{"compound": "dissociation step *(CH3)2NNH2 → *N(CH3)2 + *NH2 on Cl/Ru(0001) with 5.9 Cl atoms per nm² already on the surface", "system": "1.02 nm² surface supercell", "method": "harmonic transition-state theory on rev-vdW-DF2", "remark": "this method missed its lab check on clean surfaces' barriers; any barrier to entering the layer is left out; may be too fast, as any rise to the separated fragments isn't counted", "log10 of the reactive sticking coefficient at 300 °C, neglecting site blocking by the layer": 0.0}